PBEsol predicts that the Y2ScAg(110) surface (P4/mmm, No. 123) (7.4 Å film) has a γ_surf of 1.05 J/m².
PBEsol predicts that the Pt2Ni3(101) surface (I4/mmm, No. 139) (10.6 Å film) has a γ_surf of 2.38 J/m².
LDA predicts that the Mg3ZnAl3Ge2(10-10) surface (P-62m, No. 189) (5.8 Å film) (remark: doubtful: it includes the strain energy of another functional's geometry) has a γ_surf of 1.07 J/m².
r2SCAN predicts that the PtCuAl(110) surface (F-43m, No. 216) (8.2 Å film) has a γ_surf of 1.32 J/m².
PET-OMat-S (machine-learned potential) predicts that the NiAu2Sb6(11-20) surface (P-31m, No. 162) (13.6 Å film) has a γ_surf of 0.49 J/m².
HSE06 gives the Ca2Cu3Ga(10-10) surface (P6_3/mmc, No. 194) (9.2 Å film) (remark: doubtful: it includes the strain energy of another functional's geometry) a γ_surf of 0.70 J/m².
r2SCAN gives the (0001) surface of Au3Cu3Ga (P63/m) (6.7 Å film) a γ_surf of 0.99 J/m².
HSEsol gives the IrRhZnSi(110) surface (F-43m, No. 216) (10.4 Å film) (remark: doubtful: it includes the strain energy of another functional's geometry) a γ_surf of 1.60 J/m².
HSE06 predicts that the LaCuAuGe2(100) surface (I-4m2, No. 119) (8.5 Å film) (remark: doubtful: it includes the strain energy of another functional's geometry) has a γ_surf of 1.28 J/m².
HSE06 gives the (100) surface of SrPdAuSn2 (P4/nmm) (9.3 Å film) (remark: doubtful: it includes the strain energy of another functional's geometry) a γ_surf of 0.76 J/m².
PBEsol gives the LaTlSSe(11-20) surface (R3m, No. 160) (6.4 Å film) a γ_surf of 0.68 J/m².
r2SCAN predicts that the Ir4Pt5(100) surface (I4/mmm, No. 139) (16.5 Å film) has a γ_surf of 2.27 J/m².
r²SCAN+SOC gives the Hf4C3(11-20) surface (R-3m, No. 166) (8.2 Å film) (remark: doubtful: it includes the strain energy of another functional's geometry) a γ_surf of 3.16 J/m².
r2SCAN gives the FeIr2Pt(100) surface (I-4m2, No. 119) (7.6 Å film) (remark: doubtful: it includes the strain energy of another functional's geometry) a γ_surf of 2.57 J/m².
r²SCAN+SOC gives the TaTi2Si3(100) surface (P2/m, No. 10) (8.4 Å film) a γ_surf of 1.86 J/m².
r²SCAN+SOC predicts that the Sr2NiGe2(010) surface (C2/m, No. 12) (4.3 Å film) (remark: doubtful: it includes the strain energy of another functional's geometry) has a γ_surf of 0.70 J/m².